Simulation summary

r²SCAN predicts that ScAs on GaAs(001) has an interface energy of 0.91 J/m².
r²SCAN predicts that the Nb3Ga/ZnO(10-10) contact has an interface energy of 0.24 J/m².
r²SCAN predicts that the Mo2B/N-terminated diamond(001) contact has an interface energy of 2.23 J/m².
r²SCAN gives the AuGa2/GaAs(001) contact an interface energy of 0.69 J/m².